First-principles data

r2SCAN+rVV10 gives platinum tin selenide (PtSnSe) (space group Pbca) a bulk modulus K of 116 GPa.
r2SCAN+rVV10 gives Pt2S5 (space group Pmmm) a bulk modulus K of 72 GPa.
r2SCAN predicts that iron ruthenium silicide (FeRuSi2) (space group Fm-3m) has a bulk modulus K of 269 GPa.
r2SCAN predicts that iron arsenide (Fe3As) (space group Cmcm) has a bulk modulus K of 125 GPa.
r2SCAN gives Lu2Sc2Hf3O12 (space group P-1) a bulk modulus K of 182 GPa.
r2SCAN gives titanium tantalum carbide (Ti7TaC8) (space group Fm-3m) a bulk modulus K of 274 GPa.
r2SCAN predicts that ThOsSb3 (space group Pbcm) has a bulk modulus K of 107 GPa.
r2SCAN+U gives Ni3Hg2TeO8 (space group C2/m) a bulk modulus K of 74 GPa.